Simulation summary

With HSE06 on r2SCAN geometries, we obtain for an O atom (bonded to 2 In and 2 Zn; 3.42 Å from the defect) at an O vacancy (charge 0; the missing O was bonded to 2 In and 1 Ga; nearest metals Ga at 1.7 Å, In at 1.9 Å, In at 2.7 Å, In at 3.5 Å and In at 3.6 Å) in amorphous InGaZnO4 (remark: such values missed their lab check; a learned potential made the glass) a ¹⁷O C_Q of -3.56 MHz.